DFT results

compound	symmetry	functional	volumetric mass density [g/cc]	energy above the convex hull of competing phases [meV atom⁻¹]	cohesive energy (E_coh) [eV per atom]	electronic density of states at the Fermi level N(EF) [per eV per atom]
Ti5TaCo4	P4/mmm	r²SCAN	7.68	17	5.34	0.68